Computed values

Crystal  Symmetry  Case  Functional  Remark  Result
alpha-Ta2C  P-3m1  +1.6% biaxial strain in the (11-20) plane  DFT-PBEsol  -  density of states within about 0.2 eV of the Fermi energy 0.238 states/eV per atom; E_strained − E_unstrained 11.70 meV per atom; avg. in-plane stress (+ = tension) 8.319 GPa
rhombohedral Hf2AlC  No. 166  on the lattice of Hf2GaC  PBEsol+SOC  -  density of states within about 0.2 eV of the Fermi energy 0.298 states/eV per atom; average Fermi velocity 5.583 10⁵ m/s
ScGe  Cmcm  +0.8% biaxial strain in the (001) plane  DFT-PBEsol  -  density of states within about 0.2 eV of the Fermi energy 0.499 states/eV per atom; average Fermi velocity 4.500 10⁵ m/s; E_strained − E_unstrained 1.584 meV per atom; avg. in-plane stress (+ = tension) 1.579 GPa
TiAg3  P63/mmc  +2% biaxial strain in the (0001) plane  DFT-PBEsol  -  density of states within about 0.2 eV of the Fermi energy 1.043 states/eV per atom; DOS spin polarization near EF 21.86 %; largest atomic spin magnetic moment 0.683 μ_B; E_strained − E_unstrained 8.001 meV per atom; avg. in-plane stress (+ = tension) 3.724 GPa
BaGa3In  I4mm  -  DFT-r2SCAN  -  density of states within about 0.2 eV of the Fermi energy 0.320 states/eV per atom
tetragonal TaHfMoRh  No. 99  -  HSEsol  -  density of states within about 0.2 eV of the Fermi energy 0.345 states/eV per atom
tetragonal La5Te  No. 123  -  LAK  -  density of states within about 0.2 eV of the Fermi energy 1.104 states/eV per atom
orthorhombic Mo2RhIr  No. 47  -  HISS  doubtful  density of states within about 0.2 eV of the Fermi energy 0.381 states/eV per atom
δ-AuSn  No. 194  -2.4% biaxial strain in the (0001) plane  vdW-DF  -  density of states within about 0.2 eV of the Fermi energy 0.381 states/eV per atom; average Fermi velocity 10.86 10⁵ m/s; avg. in-plane stress (+ = tension) -1.711 GPa
orthorhombic CaYZn2Ga4  No. 38  -  DFT-PBEsol  -  density of states within about 0.2 eV of the Fermi energy 0.356 states/eV per atom
orthorhombic Y2Rh4AlGa3  No. 38  -  DFT-r2SCAN  -  density of states within about 0.2 eV of the Fermi energy 0.472 states/eV per atom
tetragonal NbTi3C2N2  No. 139  on the lattice of HfTi3C2N2  DFT-r2SCAN  -  density of states within about 0.2 eV of the Fermi energy 0.353 states/eV per atom